Simulation summary

According to linear response in PBEsol, Cd2Lu in P6/mmm, hexagonal has a total EPC strength of 0.41.

According to linear response in PBEsol, GeLi3 in Fm-3m, cubic has a total EPC strength of 0.45.

At the linear response in PBEsol level, La3NiPt4 in P-6 shows a total EPC strength of 0.29.

According to linear response in r2SCAN, NaCl-type terbium monosulfide has a total EPC strength of 0.70.

According to linear response in PBEsol, MoTi2 in P-3m1, trigonal has a total EPC strength of 0.88.

At the linear response in PBEsol level, C4MoTi3 in Pm-3m, cubic shows a total EPC strength of 0.74.

At the linear response in PBEsol level, SbTa2Ti3 in P4/mmm, tetragonal shows a total EPC strength of 0.71.

According to linear response in r2SCAN, BeCuPt in Cmcm, orthorhombic has a total EPC strength of 0.32.

At the linear response in PBEsol level, CaNbN2 in R-3m shows a total EPC strength of 1.19.

According to linear response in r2SCAN, Mo4P5Re in P-6m2, hexagonal has a total EPC strength of 0.41.

According to linear response in PBEsol, antiperovskite InNSc3 in Pm-3m, cubic has a total EPC strength of 0.16.

At the linear response in PBEsol level, HfZrN2 in R-3m shows a total EPC strength of 0.67.

According to linear response in PBEsol, As4BaPd2 in I4/mmm, tetragonal has a total EPC strength of 0.68.

At the linear response in PBEsol level, ThPd5 in Cmmm shows a total EPC strength of 0.12.

At the linear response in PBEsol level, ordered Ba0.25Sr0.5Ca0.25 in Fm-3m, cubic shows a total EPC strength of 0.15.

According to linear response in PBEsol, LiZrRuGe in F-43m has a total EPC strength of 0.95.